Calculated properties

rearranged form of amorphous InGaZnO4 with OH, then modified (OH replaced by Br: 6.9 per nm²), recoil ejection of InBr from the surface, kick along the outward normal to the group InBr as a whole, which has 3 In-O and 2 In-Br bonds to the surface and whose In lies 1.83 Å below the highest atom, 1.16 nm² cell at 0 K / r2SCAN molecular dynamics (remark: not checked against measurements; may be off, as the trajectory didn't conserve energy well; it passes close to another atom; a learned potential made the glass; the threshold for a recoil of one of its atoms alone could be quite different) / Eth (In ejected as InBr2): 8.66 eV
clean Cu(111) + 9.1 Cl/nm², recoil ejection of Cu from the surface, outward normal recoil of Cu (9 Cu-Cu, 3 Cu-Cl surface bonds, depth 1.60 Å below the top atom), cell area 0.66 nm², 0 K / r2SCAN molecular dynamics (remark: this method missed its lab check on differences between elements' cohesive energies; it probably has to squeeze past another atom) / threshold recoil energy: 7.10 eV / threshold recoil energy / frozen-atom removal energy: 1.55
β-Si3N4(0001) with 6.0 F per nm² and 6.0 NH per nm², recoil ejection of SiF from the surface, kick 50° from the outward normal at a random open azimuth to the group SiF as a whole, which has 3 Si-N bonds to the surface and whose Si lies 1.28 Å below the highest atom, 1.50 nm² cell at 0 K / r2SCAN molecular dynamics (remark: not checked against measurements; it probably has to squeeze past another atom; a weaker kick sends it skimming sideways, and might free it in the end; the threshold for a recoil of one of its atoms alone could be quite different) / threshold recoil energy: 26.8 eV / threshold recoil energy / frozen-atom removal energy: 2.03
initially bare Al(110), then modified (added Br: 8.9 per nm²), recoil ejection of AlBr2 from the surface, kick along the outward normal to the group AlBr2 as a whole, which has 2 Al-Br bonds to the surface and whose Al lies 1.16 Å below the highest atom, 0.90 nm² cell at 0 K / r2SCAN molecular dynamics (remark: this method missed its lab check on differences between elements' cohesive energies; the threshold for a recoil of one of its atoms alone could be quite different) / Eth (Al ejected as AlBr3): 2.96 eV
HF/Ge(100) at a coverage of 3.1 HF per nm² (starting from the clean p(2×2) buckled-dimer surface), recoil ejection of H from the surface, H knocked outward at 0° to the surface normal, starting 0.12 Å below the highest atom, 1 H-Ge bond to the substrate, 1.28 nm² supercell at 0 K / r2SCAN molecular dynamics (remark: this method missed its lab check on differences between elements' cohesive energies) / threshold recoil energy: 3.23 eV / threshold recoil energy / frozen-atom removal energy: 1.02
monoclinic-phase HfO2 (-111), bare prior to replacing O with 2 Cl (3.1 per square nanometre), recoil ejection of Hf from the surface, out-of-plane outward kick to Hf, surface bonds 5 Hf-O and 1 Hf-Cl, 2.63 Å below the highest atom, 1.31 nm² cell, T 0 K / r2SCAN molecular dynamics (remark: not checked against measurements; may be off, as the trajectory didn't conserve energy well; it probably has to squeeze past another atom) / Eth (Hf ejected as HfO2): 22.0 eV
clean Mo(110) + 10.7 Cl/nm², recoil ejection of Cl from the surface, momentum imparted along the outward normal to the topmost atom, Cl, held to the surface by 1 Cl-Mo bond, 0.84 nm² surface cell at 0 K / r2SCAN molecular dynamics (remark: this method missed its lab check on differences between elements' cohesive energies; the fragment may still share charge with the slab where its flight was stopped) / threshold recoil energy: 3.33 eV / threshold recoil energy / frozen-atom removal energy: 1.00
initially bare Si(111), with adatoms and rest atoms (2×2), then modified (added H: 15.6 per nm²), recoil ejection of SiH3 from the surface, kick along the outward normal to the group SiH3 as a whole, which has 1 Si-Si bond to the surface and whose Si lies 0.73 Å below the highest atom, 1.54 nm² cell at 0 K / r2SCAN molecular dynamics (remark: this method missed its lab check on differences between elements' cohesive energies; the threshold for a recoil of one of its atoms alone could be quite different) / threshold recoil energy: 3.83 eV / threshold recoil energy / frozen-atom removal energy: 1.28
TiN(100), initially bare, with N swapped for 2 O at 11.2 nm⁻², recoil ejection of O from the surface, T = 0 K, cell area A = 0.71 nm², outward recoil ⊥ surface, O bound to 2 substrate Ti atoms, height −0.08 Å relative to the topmost atom / r2SCAN molecular dynamics (remark: not checked against measurements) / threshold recoil energy: 11.0 eV / threshold recoil energy / frozen-atom removal energy: 1.20